r2SCAN+rVV10 predicts that one Cl2 molecule in densified amorphous SiO2 (at one cell's bottleneck, in a ring of 9 Si and 9 O atoms, centred 1.83 Å from the nearest atom of the undisturbed glass, closest contact Cl to O 2.48 Å) (remark: not checked against measurements; the glass is a bond-switching model; for the intact gas, which may also react with the glass) has a barrier to permeation (highest point of the easiest path through the glass, relative to the free gas) of 3.80 eV, a barrier to diffusion (highest point of the easiest path through the glass, relative to the lowest site) of 2.94 eV and a zero-point correction to the barrier to permeation of 0.06 eV.